tetragonal Al1 Na1 Se2 (space group I-42d)
functional: optB86b-vdW
computed energy band gap: 2.68 eV

Y2Sc2O (space group P4/mmm), at 2 GPa
functional: PBEsol
computed energy band gap: 0.00 eV